DFT results

[r2SCAN ΔSCF] 4H-SiC, (P_C–F_C) defect complex, 4H polytype, charge +2, on the C site with 4 Si at 1.89 Å, atom: P with 4 Si at 2.16 to 2.22 Å, part of the defect (remark: such values missed their lab check, which had only other elements): P 2p core-level binding energy shift relative to substitutional P on the Si site in charge state +1 = -2.57 eV, initial-state contribution to the P 2p core-level shift relative to substitutional P on the Si site in charge state +1 = -2.37 eV, final-state contribution to the P 2p core-level shift relative to P on the Si site in charge state +1 = -0.20 eV
[HSE06 ΔSCF on r2SCAN geometries] hexagonal GaN, point defect P_N, charge 0, atom: P with 4 Ga at 2.20 to 2.21 Å, part of the defect (remark: such values missed their lab check, which had only other elements): P 2p core-level binding energy shift relative to substitutional P on the Ga site in charge state +2 = -6.30 eV
[PBEsol ΔSCF on r2SCAN geometries] zinc-blende InP (F-43m), Mg on In's site, charge -1, atom: P with 1 Mg at 2.51 Å and 3 In at 2.53 Å, 2.5 Å from the defect (remark: such values missed their lab check, which had only other elements; one k-point can split like atoms by about 0.3 eV): change in phosphorus 2p binding energy from its perfect-crystal value = -0.56 eV
[r2SCAN ΔSCF] 2H-WSe2, (H_i–P_Se) defect complex, 2H polytype, at the measured lattice, charge 0, atom: P with 1 H at 1.41 Å, 3 W at 2.38 Å and 1 Se at 3.05 Å, part of the defect (remark: such values missed their lab check, which had only other elements): P 2p core-level binding energy shift relative to substitutional P on the Se site in charge state -1 = 1.75 eV, initial-state contribution to the P 2p core-level shift relative to substitutional P on the Se site in charge state -1 = 1.49 eV, final-state contribution to the P 2p core-level shift relative to P on the Se site in charge state -1 = 0.26 eV
[r2SCAN ΔSCF on HSE06 geometries] Al2O3 on the In-terminated InP(001) surface, P atom (bonded to 4 In at 2.55 to 2.56 Å; 8.0 Å into the InP from the interface) in a stack (remark: atoms' shifts narrowly missed their lab check; one small model of the interface): P 2p binding energy shift relative to the average inside the InP layer = 0.02 eV
[HSE06 ΔSCF on r2SCAN geometries] β-Si3N4 (P63/m), P on Si's site next to interstitial O, charge -1, atom: P with 1 O at 1.49 Å and 3 N at 1.66 to 1.69 Å, part of the defect (remark: such values missed their lab check, which had only other elements): P 2p core-level binding energy shift relative to substitutional P on the Si site in charge state +1 = -1.77 eV
[HSE06 ΔSCF] fully strained In0.5Ga0.5As on (001) InP, P atom (bonded to 4 In at 2.55 to 2.56 Å; 8.2 Å into the InP from the interface) in a stack (remark: atoms' shifts narrowly missed their lab check; one small model of the interface; the alloy is an ordered stand-in): P 2p binding energy shift relative to the average inside the InP layer = 0.00 eV
[HSE06 ΔSCF on r2SCAN geometries] diamond-cubic Ge, (P_Ge–C_Ge) defect complex, at the measured lattice, charge -1, atom: P with 3 Ge at 2.36 to 2.37 Å, part of the defect (remark: such values missed their lab check, which had only other elements; one k-point can split like atoms by about 0.3 eV): P 2p core-level binding energy shift relative to substitutional P on the Ge site in charge state +1 = -1.44 eV
[r2SCAN ΔSCF] zinc-blende SiGe (F-43m), P on Ge's site next to P on Si's site, an ordered alloy, charge 0, atom: P with 3 Si at 2.24 to 2.26 Å, part of the defect (remark: such values missed their lab check, which had only other elements; one k-point can split like atoms by about 0.3 eV): P 2p core-level binding energy shift relative to substitutional P on the Ge site in charge state +1 = -1.65 eV, initial-state contribution to the P 2p core-level shift relative to substitutional P on the Ge site in charge state +1 = -1.64 eV, final-state contribution to the P 2p core-level shift relative to P on the Ge site in charge state +1 = -0.01 eV
[HSE06 ΔSCF on r2SCAN geometries] cubic GaAs, point defect P_Ga, charge +2, atom: P with 4 As at 2.38 Å, part of the defect (remark: such values missed their lab check, which had only other elements; the reference defect: metastable, as the same atoms form a lower defect; one k-point can split like atoms by about 0.3 eV): P 2p core-level binding energy shift relative to substitutional P on the Ga site in charge state 0 = 1.87 eV
[r2SCAN ΔSCF] monoclinic HfO2 (No. 14), point defect P_O, charge +1, on the O site with 3 Hf at 2.04 to 2.14 Å, atom: P with 1 O at 1.78 Å and 3 Hf at 2.48 to 2.56 Å, part of the defect (remark: such values missed their lab check, which had only other elements): P 2p core-level binding energy shift relative to substitutional P on the Hf site in charge state +1 = -5.73 eV, initial-state contribution to the P 2p core-level shift relative to substitutional P on the Hf site in charge state +1 = -4.70 eV, final-state contribution to the P 2p core-level shift relative to P on the Hf site in charge state +1 = -1.03 eV
[PBEsol ΔSCF on r2SCAN geometries] zinc-blende GaP (F-43m), As on Ga's site, charge 0, atom: P with 3 Ga at 2.36 Å and 1 As at 2.47 Å, 2.5 Å from the defect (remark: such values missed their lab check, which had only other elements): change in phosphorus 2p binding energy from its perfect-crystal value = 0.00 eV
[PBEsol ΔSCF on r2SCAN geometries] alpha-quartz SiO2 (No. 154), point defect P_O, charge -1, atom: P with 2 Si at 2.09 to 2.10 Å, part of the defect (remark: such values missed their lab check, which had only other elements): P 2p core-level binding energy shift relative to substitutional P on the Si site in charge state +1 = -10.04 eV